Calculated properties

GGA-PBEsol gives PdNiGe in P4/nmm, No. 129 an a-axis length of 3.586 Å, a c of 6.213 Å, a theoretical density of 9.883 g cm⁻³, a mean nearest-neighbour distance of 2.387 Å, a shortest Pd nearest-neighbour distance of 2.448 Å and a first-shell Pd bond distance (max.) of 3.075 Å. In the lab, it shows a = 3.595, c = 6.272 Å (PbFCl type, X-ray diffraction) and a density of 9.74 g/cm³ (PbFCl type, X-ray density, X-ray diffraction).
GGA-PBEsol predicts that Nb₂PtPdSi₂ in Pmn2₁, No. 31 (biaxial ε_∥ = +3%, (001) plane) has an a-axis length of 3.897 Å, a b of 6.590 Å, a c of 7.206 Å, a theoretical density of 9.753 g cm⁻³, a mean nearest-neighbour distance of 2.478 Å and a shortest Nb nearest-neighbour distance of 2.648 Å.
GGA-PBEsol predicts that ZrTa₂Nb₃N₆ in Cm, No. 8 has an a-axis length of 12.17 Å, a b of 2.985 Å, a c of 7.557 Å, a theoretical density of 10.62 g cm⁻³, a mean nearest-neighbour distance of 2.180 Å and a ∠(a, c) of the conventional cell of 111.7 °.
GGA-PBEsol gives PdNiSi2 in Pmc21 (+2% biaxial strain in the (100) plane) an a-axis length of 3.252 Å, a b of 5.963 Å, a c of 5.456 Å, a theoretical density of 6.945 g cm⁻³, a mean nearest-neighbour distance of 2.335 Å and a shortest Ni nearest-neighbour distance of 2.306 Å.